the reaction RuCl2(CO)3* + Si* → RuCl(CO)3* + SiCl* on Ru/Si-terminated CsCl-type RuSi(110) was studied in rev-vdW-DF2 (remark: this method puts whole depositions too far uphill), where its reaction energy (each species adsorbed separately) equals -0.87 eV.

Within rev-vdW-DF2, atomic F on the Si-terminated CoSi2(111) surface (the most weakly bound atom of an adsorbed layer of 10.1 F atoms/nm² (5 per cell), with the others left on the surface, most stable site) is found to have a vibrational frequency of F in the fixed host (lowest of three modes) of 18 cm⁻¹, a vibrational frequency of F in the fixed host (middle of three modes) of 96 cm⁻¹ and a vibrational frequency of F in the fixed host (highest of three modes) of 642 cm⁻¹.

The reaction Ru(EtCp)(dmpd) → Ru(EtCp)* + dmpd* (Ru(EtCp)(dmpd) = (2,4-dimethylpentadienyl)(ethylcyclopentadienyl)ruthenium) at a full inhibitor layer of trimethoxy(propyl)silane (bound by Si(nPr)(OMe)3 → SiC5H13O2* + CH3O*; 1.7 per nm²) on clean TiN(100) (1.78 nm² supercell) was studied in rev-vdW-DF2//r²SCAN+rVV10 (remark: not checked against measurements; a structure isn't fully relaxed; from a constrained structure, not a true saddle; its electronic state is in doubt), where its activation barrier (from the adsorbed state) equals 5.39 eV.

Within ωB97M-V//ωB97X-D3(BJ), the gas-phase dissociative ionization e⁻ + NEtMe2 → NMe2⁺ + C2H5 + 2 e⁻ (parent molecule: ethyldimethylamine) (remark: a ground state's spin is unsure; the ion is taken intact, though it has a lower isomer) is found to have a thermochemical threshold energy at 0 K of 12.07 eV.

Within r²SCAN + dilute-defect thermodynamics, an Al self-interstitial (Al_i) in Al3V (space group I4/mmm) (D0₂₂ phase) (remark: not checked against measurements; a host atom left its site as it relaxed; may not be converged with the cell's size) is found to have an effective formation energy at low temperature (stoichiometric crystal) of 5.08 eV.

the gas-phase dissociative electron attachment e⁻ + ScMe3 → ScMe2 + CH3⁻ was studied in r²SCAN-D4//ωB97X-D3(BJ) (remark: not checked against measurements), where its thermochemical threshold energy at 0 K equals 2.80 eV.

A F interstitial (F_i) in 1T-HfS2 (space group P-3m1) was studied in r²SCAN+rVV10, where its Bader charge of the F atom (defect charge +1) equals -0.77 e and its Bader charge of the F atom (defect charge -1) equals -0.78 e.

Within rev-vdW-DF2//r²SCAN+rVV10, an inhibitor layer of bis(dimethylamino)dimethylsilane (bound by SiMe2(NMe2)2 + H* → SiC4H12N* + C2H7N) on non-crystalline Al2O3 with 7.2 surface OH groups per square nanometer (1.11 nm² supercell) (remark: r2SCAN+rVV10 missed its lab check on layers' densities and losses; one patch of a glass that a learned potential made; the full layer is bonded otherwise than a lone molecule; the slab has a lower form) is found to have a reaction energy per added molecule (from 0.9 to 1.8 per nm²) of -1.18 eV and a reaction energy per added molecule (from 1.8 to 2.7 per nm²) of -0.35 eV.

a Si dangling bond (backed by two Si and one O) with added O near the interface of HfO2 on Si(001) (0.5 Å into the silicon from its upper (001) interface with HfO2 (interface 1)) was studied in DFT (r2SCAN) (remark: one site in one model; shallow levels aren't counted; a lower structure may be missing; the passivant also bonds to other atoms), where its stable charge across the gap of Si equals -1 e.

Zn on Si's site in 4H-SiC (space group P63mc) (in its lowest form at each charge) was studied in DD-r²SCAN (remark: the spin is unsure; not checked against measurements), where its lowest principal value of the elastic dipole (positive if it expands the crystal) (charge 0) equals 4.4 eV, its middle principal value of the elastic dipole (positive if it expands the crystal) (charge 0) equals 4.4 eV and its highest principal value of the elastic dipole (positive if it expands the crystal) (charge 0) equals 13.0 eV.

Within DFT (r2SCAN), an O atom (neighbours Ga at 2.08 Å (which has 4 O), In at 2.10 Å (5 O), In at 2.14 Å (5 O), In at 2.35 Å (6 O); 2.44 Å from the defect) at an O vacancy holding two H (charge +1; as two H on metals; the missing O was bonded to 1 In, 1 Ga and 1 Zn; nearest metals Zn at 1.7 Å, Ga at 2.0 Å, In at 2.3 Å, Ga at 2.8 Å and Zn at 3.6 Å) in amorphous multicomponent oxide with In, Ga and Zn cations in a mole ratio of 2:1:1 (remark: a learned potential made the glass; the structure isn't a minimum in HSE06; this form is never the stable one in HSE06) is found to have a net s spin on the atom (in its PAW sphere) of 0.003 electrons and a net p spin on the atom (in its PAW sphere) of 0.060 electrons.

Within transition-state theory on HSE06-D3(BJ)//r²SCAN+rVV10, the reaction O-[C3H9Si]* + Ru(EtCp)2 → O-Ru(EtCp)* + [C3H9Si]EtCp (Ru(EtCp)2 = bis(ethylcyclopentadienyl)ruthenium) at a full inhibitor layer of (diethylamino)trimethylsilane (bound by SiMe3(NEt2) + H* → SiC3H9* + C4H11N; 2.8 per nm²), less one molecule per cell, on non-crystalline SiO2 with 4.1 surface OH groups per square nanometer (1.45 nm² periodic slab, gas held at 10 Pa) (remark: not checked against measurements; a higher saddle may lie on the way; from a constrained structure, not a true saddle; one patch of a glass that a learned potential made; the slab has a lower form; with estimated vibrations) is found to have a log10 of the net rate per site in s⁻¹, ignoring competing reactions (150 °C) of -44.4, a log10 of the net rate per site in s⁻¹, ignoring competing reactions (250 °C) of -36.5 and a log10 of the net rate per site in s⁻¹, ignoring competing reactions (350 °C) of -31.2.